Simulation summary

Q: What does DFT-r2SCAN give for Sn₃CuPd₄Sr₂ (space group P4̄m2)?
A: The formation energy is -0.64 eV per atom.

Task: estimate the DFT-r2SCAN result for AgAu5Ga2 (space group Immm).
Answer: formation energy -0.07 eV per atom

Q: What does DFT-r2SCAN give for Ag₂SrF₆ (space group P2₁/m)?
A: The formation energy is -2.24 eV per atom.

Q: What does DFT-r2SCAN give for TaNbZn (space group Cmmm)?
A: The formation energy is -0.04 eV per atom.

Q: What does DFT-r2SCAN give for CaNi2Al2 (space group P4/nmm)?
A: The formation energy is -0.41 eV per atom.

Q: What does DFT-r2SCAN give for Y3Mg3Co (space group Fd-3m)?
A: The formation energy is -0.07 eV per atom.

Q: What does r²SCAN+rVV10 give for MgBrCl (space group P2₁/m)?
A: The formation energy is -1.96 eV per atom.

Task: estimate the DFT-r2SCAN result for AlGaAu₂Ba (space group I4̄m2).
Answer: formation energy -0.63 eV per atom

Q: What does DFT-r2SCAN give for Pd₂TiSc (space group Fm3̄m)?
A: The formation energy is -0.65 eV per atom.

Q: What does DFT-r2SCAN give for SnZn₁₁ (space group I4₁/amd)?
A: The formation energy is 0.06 eV per atom.

Q: What does DFT-r2SCAN give for Cu₂Pd₅Mn (space group I4/mmm)?
A: The formation energy is -0.21 eV per atom.

Q: What does DFT-r2SCAN give for W₆Ta₅Hf (space group Immm)?
A: The formation energy is -0.04 eV per atom.

Task: estimate the r²SCAN+rVV10 result for C14H26Cu2N4O10 (space group P-1).
Answer: formation energy -0.50 eV per atom

Q: What does r²SCAN+rVV10 give for InCaP (space group Pnma)?
A: The formation energy is -0.83 eV per atom.

Task: estimate the r²SCAN+rVV10 result for RbNiUSe3 (space group Cmcm).
Answer: formation energy -1.27 eV per atom

Task: estimate the DFT-r2SCAN result for Ca₂Ba₂OSe₂F₂ (space group I4/mmm).
Answer: formation energy -3.11 eV per atom